Compound	Space group	System	Functional	Remark	Result	measured
NbPtGe	Pnma	-	r²SCAN+SOC	-	density of states within about 0.4 eV of the Fermi level 0.552 states/eV per atom	-
ZrTaNbWS₈	Cm	-	MS0	-	density of states within about 0.4 eV of the Fermi level 0.478 states/eV per atom	-
Sr4Al2C	I41/amd	-	r2SCAN meta-GGA	-	density of states within about 0.4 eV of the Fermi level 0.860 states/eV per atom	-
Mg₄Pd₃Cu	Fmmm	-	r²SCAN+D3(BJ)+SOC	-	density of states within about 0.4 eV of the Fermi level 0.336 states/eV per atom	-
YZrTiNi9	R3m	-	HISS	-	density of states within about 0.4 eV of the Fermi level 0.574 states/eV per atom	-
Y₂ScZn₆Al₆	Fmmm	-2.4% uniaxial strain along [001]	HISS	-	density of states within about 0.4 eV of the Fermi level 0.198 states/eV per atom; energy relative to the unstrained cell 5.938 meV/atom; uniaxial stress, positive in tension -4.432 GPa	-
ordered Ti₀.₅Hf₀.₅SnS₄	P2/m	on the lattice of TiVSn2S8	r²SCAN+D3(BJ)	-	density of states within about 0.4 eV of the Fermi level 0.115 states/eV per atom	-
L12 FePd3	Pm-3m	spins ferromagnetic	rSCAN	-	density of states within about 0.4 eV of the Fermi level 0.700 states/eV per atom; spin polarisation near the Fermi level -43.99 %; largest spin moment on one atom 3.445 μB	FePd3 (Cu3Au type, Pm-3m): ordered moment 2.86 μB (for Fe)
Mn₁₃Sn₃	Pm3̄m	-	DFT (PBEsol)	doubtful	density of states within about 0.4 eV of the Fermi level 1.238 states/eV per atom; spin polarisation near the Fermi level 28.19 %; largest spin moment on one atom 3.291 μB	-
HfGa2-type TiAl₂	-	-	HSE06 hybrid DFT	-	density of states within about 0.4 eV of the Fermi level 0.311 states/eV per atom	-
Ni2Pd8Ga	C2/m	-	DFT (PBEsol)	-	density of states within about 0.4 eV of the Fermi level 1.249 states/eV per atom; spin polarisation near the Fermi level -33.60 %; largest spin moment on one atom 0.783 μB	-
IrCoPbO6	P-31c	-	AM05	-	density of states within about 0.4 eV of the Fermi level 0.708 states/eV per atom	-
Ti₂HfTaC₂N₂	C2/m	-	HSE06 hybrid DFT	-	density of states within about 0.4 eV of the Fermi level 0.265 states/eV per atom	-
Nb2Ta2S7Te	Pm	on the lattice of Nb2Re2S7Te	HSE06+D3(BJ)	-	density of states within about 0.4 eV of the Fermi level 0.427 states/eV per atom	-
TaW₂	P6₃/mmc	-	HSE06 hybrid DFT	-	density of states within about 0.4 eV of the Fermi level 0.547 states/eV per atom; shear modulus (Hill average) 100.7 GPa; Young's modulus (Hill average) 269.2 GPa; elastic constant C11 433.3 GPa; elastic constant C12 200.4 GPa; elastic constant C13 196.0 GPa	-
Be5Fe	F-43m	spins ferromagnetic	DFT-LDA	-	density of states within about 0.4 eV of the Fermi level 0.567 states/eV per atom; spin polarisation near the Fermi level -46.22 %; largest spin moment on one atom 1.187 μB	-
GeSc2S2Te2	Pmm2	at 0.5 GPa	GAM	doubtful	density of states within about 0.4 eV of the Fermi level 0.135 states/eV per atom	-
Ta₂Sn₃Te₁₀	P3̄m1	-	DFT-LDA	-	density of states within about 0.4 eV of the Fermi level 0.582 states/eV per atom	-
Ba₂CoPtN	P4/mmm	at 4 GPa	r²SCAN+rVV10	doubtful: the average over energy may be far from the value at the Fermi level itself, and can even change the other way	density of states within about 0.4 eV of the Fermi level 0.312 states/eV per atom	-
NbVIr10	C2/m	-	DFT-LDA	-	density of states within about 0.4 eV of the Fermi level 0.729 states/eV per atom	-
CaMg5ZnCu	C2/m	-	r2SCAN meta-GGA	-	density of states within about 0.4 eV of the Fermi level 0.434 states/eV per atom; energy relative to the Imm2 order 1.061 meV/atom	-
CaCu₂O₃	Pmmn	+1% biaxial strain in the (001) plane	MGGAC	-	density of states within about 0.4 eV of the Fermi level 0.287 states/eV per atom	-
Y₆Si₂PTe₃	C2/m	+1% biaxial strain in the (001) plane	DFT (PBEsol)	-	density of states within about 0.4 eV of the Fermi level 0.252 states/eV per atom; energy relative to the unstrained cell 1.964 meV/atom; mean in-plane stress, positive in tension 1.226 GPa	-
tetragonal Sr₃Ru₂O₇	-	+1% biaxial strain in the (110) plane	DFT (PBEsol)	-	density of states within about 0.4 eV of the Fermi level 0.532 states/eV per atom; spin polarisation near the Fermi level -4.89 %; largest spin moment on one atom 0.816 μB	-